Computed values

According to HSE06 (relaxed in HSE06), amorphous InGaZnO₄ with one O atom replaced by F (O site with Ga–O = 1.82 Å and In–O = 2.10, 2.11 Å before defect formation) (remark: a learned potential made the glass; not checked against measurements; one site in one model) has a Fermi level, counted upwards from the conduction band minimum, at which the ion takes two electrons and parts into a neutral O vacancy and a distant ion (charge +1) of 0.57 eV.
At the r2SCAN meta-GGA level, a defect pair of a Si-for-Hf substitution and an Y-for-Hf substitution (Si_Hf–Y_Hf) in monoclinic hafnium oxide (q = -1) shows a Bader effective charge of an individual O atom at a distance of 4.1 Å from the defect center of -1.30 e, a Bader effective charge of an individual O atom at a distance of 4.3 Å from the defect center of -1.35 e, a Bader effective charge of an individual Hf atom at a distance of 4.6 Å from the defect center of 2.64 e and a Bader effective charge of an individual Hf atom at a distance of 4.7 Å from the defect center of 2.64 e.
At the RPBE ΔSCF on r²SCAN+rVV10 geometries level, a surface Ti atom (bonded to 3 N, and to O and C of the adsorbate; 0.8 Å above the adsorbate-free surface's top heavy atom) beside intact adsorbed hexafluoroacetylacetone (enol) on TiN(111), with a full layer of NH in the places of the next N (coverage 1.08 per nm²) (remark: its lab check passed, but had no case like this; an idealized termination; its calibration, in a metal, may not carry over; a bond of the surface opens) shows a Ti 2p3/2 binding energy (referenced to the Fermi level, calibrated to one measured line) of 455.23 eV.
According to ωB97X-D3(BJ), gaseous SbCl2(NEtMe)⁺ (doublet, cation of: dichloro(ethylmethylamido)antimony) (remark: the ion is at best metastable) has a distance from the Sb centre to the nearest ligand Cl atom of 2.289 Å, a longest Sb–Cl distance from the central atom to a ligand of 2.297 Å, a Sb–N separation of 2.174 Å, a Cl-Sb-Cl bond angle of 98 degrees, a smallest angle between Sb–Cl and Sb–N bonds at the same Sb atom of 87 degrees and a maximum Cl-Sb-N angle of 93 degrees.
At the PBE0-D3(BJ) on r²SCAN+rVV10 geometries level, the reaction Si-O + HBr → Si-Br + H-O of one molecule with one Si-O bond in MgSiO₃ with an amorphous structure (for one 1.64 Å Si–O bond chosen for a low-energy transition state, attacked Si bonded to 4 O, leaving O bonded to 1 Si and 2 Mg at 116° and 134° to that bond) (remark: not checked against measurements; a learned potential made the glass; other bonds change too; the search is unsure in glasses with a metal) shows a pre-reaction complex (PRC) formation energy from the free gas molecule and the empty glass host of 0.90 eV.
According to ωB97X-D3(BJ), the gas-phase oxygen transfer Ir(Me-amd)(CO) + N2O → IrO(Me-amd)(CO) + N2 (Me-amd: N,N'-dimethylacetamidinate) has a Δ_rS(298 K, 1 bar) of 2.9 J/(mol K) and a vibrational zero-point term in Δ_rH of -9.5 kJ mol⁻¹.
At the r2SCAN meta-GGA level, an In atom (bonded to 6 O; to 5 O without the defect; 3.71 Å from the defect) at an O vacancy holding one H (charge -1; as H on metal; the missing O was bonded to 3 In; nearest metals In at 1.7 Å, In at 1.9 Å, In at 2.2 Å, In at 3.3 Å and In at 3.7 Å) in a-InZnO (In:Zn = 2:1) (remark: not checked against measurements; a learned potential made the glass; it may ionize in a larger cell; metals trap two of the electrons, and in HSE06 such forms are almost never as stable as charge +1; without the cell's charged background, about 0.2 eV higher per unit of positive charge; with the core hole its sign may differ) shows an initial-state In 1s core-level binding energy shift relative to the In average in the defect-free film of 0.21 eV and a change in the atom's initial-state In 1s binding energy on introducing the defect of 0.01 eV.
According to HISS, Te on O's site in α-Al2O3 (R-3c) (net spin 0 μB at charge 0 and 1 μB at charge -1) (remark: one charge is never the lowest (negative U); one vibration describes it poorly; from an extrapolated curve; such values missed their lab check) has a Huang-Rhys parameter for charge state -1, from the relaxed geometry of charge state 0 of 100.